DFT results

formula; space group; case; theory; remark; result
wurtzite AlN; P63mc; Li on Al's site next to Mg on Al's site, charge 0, spin 3/2, about Cs symmetry, nucleus: N with 3 Al at 1.89 to 1.92 Å and 1 Li at 2.12 Å, 3.46 Å from the atom with the most spin, mean of 2 alike; DD-PBE0 on HSE06 geometries; -; "¹⁴N Fermi contact hyperfine constant 6.10 MHz; axial part b of the ¹⁴N hyperfine interaction (A∥ = a_iso + 2b) 11.5 MHz; e²Qq/h (¹⁴N) 5.57 MHz; spin density integrated over the atom's Voronoi cell 0.735 electrons"
hexagonal GaN; -; Ga-site Ru (Ru_Ga), charge +2, spin 1/2, about Cs symmetry, nucleus: N with 1 Ru at 1.88 Å and 3 Ga at 2.02 to 2.07 Å, 1.88 Å from the atom with the most spin; r2SCAN on HSE06 geometries; in a test radical the isotropic part was over 25% off the all-electron value; "¹⁴N Fermi contact hyperfine constant 3.44 MHz; axial part b of the ¹⁴N hyperfine interaction (A∥ = a_iso + 2b) 3.99 MHz"
cubic BN; -; C–vacancy defect pair (C_B–V_B), charge +1, spin 3/2, about Cs symmetry, nucleus: N with 3 B at 1.52 to 1.53 Å, 2.81 Å from the atom with the most spin, mean of 2 alike; DD-PBE0 on HSE06 geometries; -; "¹⁴N Fermi contact hyperfine constant 16.2 MHz; axial part b of the ¹⁴N hyperfine interaction (A∥ = a_iso + 2b) 11.5 MHz; e²Qq/h (¹⁴N) 2.58 MHz; spin density integrated over the atom's Voronoi cell 0.653 electrons"